Computed values

Q: What does DFT-LDA give for NiCu2V (I-4m2) (remark: doubtful: it includes the strain energy of another functional's geometry)?
A: The formation energy referenced to the I4/mmm phases of VNi3 and VCu3 is 67.18 meV atom⁻¹.